formula  space group  system  theory  calculated band-gap energy [eV]  measured
AsGaIn4Sb4  R3m, rhombohedral  at 4.5 GPa  v2-sregTM  0.0  -
CHf2N  Pnnm, orthorhombic  -  HSE06  0.0  -
Cd4PbS4Se  R3m, rhombohedral  -  SG4  1.0  -
stannite CdCu2SiTe4  -  -  r²SCAN  0.7  -
Al4As4GaSb  Imm2, orthorhombic  at 6 GPa  PBEsol  0.6  -
tetragonal BMo  -  +1.6% biaxial strain in the (100) plane  HSE12  0.0  unstrained BMo (α, I41/amd): band gap 0 eV (metallic, no gap)
BaSrMg4In2Ga2  Amm2  -  r²SCAN  0.0  -
Pd2Ta  Immm, orthorhombic  +1.2% biaxial strain in the (001) plane  HSE06  0.0  -
RhSn2  Fm-3m, cubic  -  HISS  0.0  RhSn2 (C16, I4/mcm): band gap 0 eV (a metal, no gap)
InNb5  P4/mmm, tetragonal  +3.6% biaxial strain in the (001) plane, other dimensions held  AM05  0.0  -
Mg2CdZnO4  P4mm  -  HSE06  2.1  -
Rb2SSb2Te3  P1, triclinic  -  DD-PBE0  2.0  -
As2NaO7Y  C2, monoclinic  +2% uniaxial strain along [100]  HSE06  5.7  -
BNaO2  Cmc21, orthorhombic  -  DD-RSH-CAM  9.4  -
AgCuSc2  P4/mmm, tetragonal  -  HSEsol+SOC  0.0  -
AsNaZn  P63/mmc, hexagonal  -  mBEEF  0.8  -